First-principles data

Within r2SCAN, LaLi₅F₈ (No. 119) is found to have an enthalpy of formation of -3.44 eV/atom.
Within SCAN+rVV10, YScAs₂ (No. 166) (on the lattice of YScSb2) is found to have a near-Fermi-level density of states (DOS, window half-width ≈ 0.2 eV) of 0.073 states/eV per atom.